Calculated properties

Crystal & Case & Theory & Remark & Result \\
\hline
gas-phase reaction Sc(acac)3 → Sc(CH3C(O)CHCO)(acac)2 + CH3 & acac: acetylacetonate & optB88-vdW//PBE0-D3(BJ) & not checked against measurements & ΔH_rxn at 298 K 366.2 kJ/mol \\
the gas-phase abstraction AlF3 + SiH3 → AlF2 + SiH3F & - & CCSD(T)//ωB97X-D3(BJ) & - & heat of reaction ΔH at 298 K 22.1 kJ/mol \\
the gas-phase reaction RuOF3 → RuF3 + O & - & rev-vdW-DF2//PBE0-D3(BJ) & not checked against measurements & ΔH_rxn at 298 K 503.2 kJ/mol \\
gas-phase reaction SbH2(OSiMe3) → SbH + SiMe3(OH) & - & ωB97M-V//PBE0-D3(BJ) & not checked against measurements & heat of reaction at 298 K (ΔH, negative if exothermic) 101.8 kJ/mol; ΔG_rxn at 298 K and 1 bar 60 kJ/mol; ΔG_rxn at 500 K and 1 bar 28 kJ/mol; ΔG_rxn at 700 K and 1 bar -3 kJ/mol \\
ligand-exchange pathway from Rh(CH₂CHCH₂)₃ + Al(C₂H₅)₃ to Rh(CH₂CHCH₂)₂(C₂H₅) + Al(CH₂CHCH₂)(C₂H₅)₂ in the gas phase & - & r²SCAN-D4//ωB97X-D3(BJ) & not checked against measurements & heat of reaction ΔH at 298 K 31.6 kJ/mol \\
ligand-exchange pathway from MoF₅ + SiH₂Cl₂ to MoClF₄ + SiH₂ClF in the gas phase & - & PW6B95-D3(BJ)//ωB97X-D3(BJ) & not checked against measurements & heat of reaction ΔH at 298 K -50.5 kJ/mol \\
gas-phase reaction Si(CH3)3(N(CH3)2) + Si(O)(OSiH3)2 → Si(CH3)3(OSi(OSiH3)2(N(CH3)2)) & second reactant: a molecular model of a silanone, which is an Si=O; surface modeled: silica & PBE0-D3(BJ)//ωB97X-D3(BJ) & not checked against measurements & heat of reaction ΔH at 298 K -335.8 kJ/mol \\
gas-phase protolysis CuCl + CH3CH(CH3)OH → Cu(CH3CH(CH3)O) + HCl & - & PBE0-D3(BJ)//ωB97X-D3(BJ) & the same calculation in ωB97M-V missed its lab check on transition metals' reaction enthalpies & heat of reaction ΔH at 298 K 120.2 kJ/mol \\
the gas-phase protolysis TaF5 + (CH3)2NNH2 → Ta(CH3N(CH3)NH)F4 + HF & - & PBE0-D3(BJ)//ωB97X-D3(BJ) & the same calculation in ωB97M-V missed its lab check on transition metals' reaction enthalpies & heat of reaction ΔH at 298 K 14.3 kJ/mol \\
gas-phase reaction RuCl2(CO)3 → RuCl2(CO)2 + CO & - & rev-vdW-DF2//PBE0-D3(BJ) & not checked against measurements & ΔH_rxn at 298 K 141.0 kJ/mol \\
gas-phase protolysis Rh(C2H4)2Cp + HCl → Rh(C2H4)2Cl + CpH & - & r²SCAN-D4//ωB97X-D3(BJ) & the same calculation in ωB97M-V missed its lab check on transition metals' reaction enthalpies & heat of reaction ΔH at 298 K 86.4 kJ/mol \\
the gas-phase reaction EtCpH → cyclo[C(CH2)CH2CHCHCH] + CH3 & EtCpH: 1-ethylcyclopentadiene & PBE0-D3(BJ) & - & ΔH_rxn at 298 K 278.5 kJ/mol; entropy change on reaction at a temperature of 298 K and a pressure of 1 bar 165 J/(mol K) \\
gas-phase reaction Mg(nPr)2 → MgH(nPr) + propene & - & PBE0-D3(BJ) & not checked against measurements & heat of reaction at 298 K (ΔH, negative if exothermic) 100.0 kJ/mol; reaction entropy at a temperature of 298 K and a pressure of 1 bar 170 J/(mol K) \\
gas-phase reaction GaH3 + NH3 → GaH2(NH2) + H2 & - & CCSD(T)//PBE0-D3(BJ) & not checked against measurements & heat of reaction at 298 K (ΔH, negative if exothermic) -45.5 kJ/mol \\
gas-phase reaction AlH2Br → AlBr + H2 & - & ωB97M-V//PBE0-D3(BJ) & not checked against measurements & ΔH_rxn at 298 K 59.3 kJ/mol \\
the gas-phase ligand exchange CrO2Cl2 + Al(CH3)3 → CrO2(CH3)Cl + Al(CH3)2Cl & - & PW6B95-D3(BJ)//ωB97X-D3(BJ) & not checked against measurements; a species has a lower, rearranged form & heat of reaction ΔH at 298 K -90.0 kJ/mol \\